Simulation summary

## gas-phase protolysis Pt(MeCp)(CH3)2(NH2) + NH3 → Pt(MeCp)(CH3)(NH2)2 + CH4
ωB97X-D3(BJ) results
length of the newly formed Pt–N bond in the first product: 2.02 angstrom
Mayer's bond order for the new platinum-nitrogen bond in the first-listed product: 0.88
charge on Pt in the first product from Hirshfeld population analysis: 0.56 e
newly formed H–C bond distance in product 2: 1.10 angstrom
Mayer bond order of the new H-C bond in the second product: 1.00